{"compound": "HfWN2", "space_group": "P-6m2", "method": "GGA-PBE", "formation enthalpy [eV per atom]": -0.9}
{"compound": "rhombohedral AgLuS₂", "space_group": "R3̄m", "method": "WC", "formation enthalpy [eV per atom]": -1.3}
{"compound": "cubic Ca₂ZrSnO₆", "space_group": "Fm3̄m", "method": "rSCAN", "formation enthalpy [eV per atom]": -2.9}
{"compound": "α-Si3N4", "space_group": "P31c", "expt.": "formation enthalpy -828.9 kJ/mol, or -1.227 eV/atom (α)", "method": "PW91", "remark": "doubtful: it includes the strain energy of another functional's geometry", "formation enthalpy [eV per atom]": -1.1}
{"compound": "rhombohedral BaSiN₂", "space_group": "R3m", "method": "PET-MAD-S 1.6+D3(BJ) (machine-learned potential)", "formation enthalpy [eV per atom]": -0.5}
{"compound": "orthorhombic MnFe₃", "space_group": "Cmmm", "method": "GGA-PBEsol", "formation enthalpy [eV per atom]": 0.0}
{"compound": "In4GaP3As2", "space_group": "R3m", "method": "GGA-PBE", "formation enthalpy [eV per atom]": -0.2}
{"compound": "monoclinic ZrW₄Ti₃Si₈", "space_group": "Pm", "method": "MACE-MPA-0 (machine-learned potential)", "remark": "doubtful: it relaxed to a cell whose proportions differ from the given one's by over 8%", "formation enthalpy [eV per atom]": -0.4}
{"compound": "PtAuIn4", "space_group": "R-3m", "method": "GGA-PBEsol", "formation enthalpy [eV per atom]": -0.4}
{"compound": "orthorhombic lead sulfate", "space_group": "Pmn2₁", "expt.": "PbSO4 (BaSO4 type, Pnma): formation enthalpy -219.9 kcal/mol, or -1.589 eV/atom (298 K)", "method": "GGA-PBEsol", "formation enthalpy [eV per atom]": -1.5}
{"compound": "NaAlS2", "space_group": "I41/amd", "method": "r²SCAN", "remark": "doubtful: it includes the strain energy of another functional's geometry", "formation enthalpy [eV per atom]": -1.2}
{"compound": "tetragonal PdMn", "space_group": "P4/mmm", "method": "GGA-PBEsol", "formation enthalpy [eV per atom]": -0.2}
{"compound": "rhombohedral Ga₇CCl₁₂", "space_group": "R3̄", "method": "GGA-PBE", "formation enthalpy [eV per atom]": -0.6}
{"compound": "tetragonal ZnSn₃O₄", "space_group": "P4mm", "method": "rev-vdW-DF2", "formation enthalpy [eV per atom]": -1.4}
{"compound": "trigonal NaLi₂Cr₆O₁₂", "space_group": "P3̄", "method": "PBE+U", "formation enthalpy [eV per atom]": -2.2}
{"compound": "AgNdO2", "space_group": "I41/amd", "method": "GGA-PBE", "formation enthalpy [eV per atom]": -2.0}
{"compound": "Sr2MgMoO6", "space_group": "I4/m", "method": "GGA-PBEsol", "formation enthalpy [eV per atom]": -2.8}
{"compound": "cubic ordered RbBr₀.₇₅Cl₀.₂₅", "space_group": "Pm3̄m", "method": "GGA-PBE", "formation enthalpy [eV per atom]": -1.9}
{"compound": "K3Fe2NiF9", "space_group": "P4/mmm", "method": "PBE+U", "formation enthalpy [eV per atom]": -2.8}
{"compound": "orthorhombic WVGe₂", "space_group": "Pmm2", "method": "PET-OMAD-S (machine-learned potential)", "formation enthalpy [eV per atom]": 0.0}
{"compound": "cubic titanium carbide", "expt.": "formation enthalpy -44.1 kcal/mol, or -0.956 eV/atom (298 K, composition TiC0.996, corrected with newer TiO2 formation heat, combustion calorimetry)", "method": "GGA-PBEsol", "formation enthalpy [eV per atom]": -0.9}
{"compound": "monoclinic ordered NbAs₀.₂₅P₀.₇₅", "space_group": "Cc", "system": "ordered, space group Cc, 38% unlike pairs", "method": "GGA-PBEsol", "remark": "doubtful: it includes the strain energy of another functional's geometry", "formation enthalpy [eV per atom]": -1.0}
{"compound": "orthorhombic CaMgAsBr", "space_group": "Pmm2", "method": "GGA-PBEsol", "formation enthalpy [eV per atom]": -1.0}
{"compound": "NbSSe", "space_group": "P-6m2", "method": "PBE+D3(BJ)", "formation enthalpy [eV per atom]": -1.0}
{"compound": "rhombohedral Ti₄VN₅", "space_group": "R3̄m", "method": "PET-OMat-S (machine-learned potential)", "formation enthalpy [eV per atom]": -1.6}
{"compound": "trigonal Rb₄IrAuC₄", "space_group": "P3̄m1", "method": "GGA-PBEsol", "remark": "doubtful: it includes the strain energy of another functional's geometry", "formation enthalpy [eV per atom]": 0.2}
{"compound": "trigonal Cu₂PbGeO₄", "space_group": "P3̄m1", "method": "GGA-PBEsol", "remark": "doubtful: it includes the strain energy of another functional's geometry", "formation enthalpy [eV per atom]": -0.7}
{"compound": "tetragonal Lu₂ScAlO₆", "space_group": "I4/m", "method": "GGA-PBE", "remark": "doubtful: it includes the strain energy of another functional's geometry", "formation enthalpy [eV per atom]": -3.2}
{"compound": "K4Sb3Br3", "space_group": "Cm", "method": "GGA-PBE", "formation enthalpy [eV per atom]": -1.1}
{"compound": "monoclinic zirconium disulfide", "space_group": "P2₁/c", "expt.": "ZrS2 (P-3m1): formation enthalpy -135.3 kcal/mol, or -1.956 eV/atom (298 K)", "method": "PET-OMat-S (machine-learned potential)", "remark": "doubtful: it includes the strain energy of another functional's geometry", "formation enthalpy [eV per atom]": -1.5}
{"compound": "Ti2HfCN2", "space_group": "I4/mmm", "method": "GGA-PBE", "formation enthalpy [eV per atom]": -1.4}
{"compound": "In2MnSnTe4", "space_group": "I-42m", "method": "GGA-PBEsol", "formation enthalpy [eV per atom]": -0.1}